Formula & Space group & Theory & Result \\
\hline
SrGeF6 & R-3 & GGA-PBEsol & elastic stiffness c33 27.79 GPa; elastic stiffness c44 18.64 GPa; ν$_{VRH}$ -0.104; aggregate compressional wave velocity V$_P$ 2.422 km/s; isotropic aggregate V$_S$ 1.792 km/s; Debye temperature from elastic constants 224.2 K \\
Al1 Ge3 Ni4 & Im-3m & LDA & volume per atom 12.0 Å³ per atom \\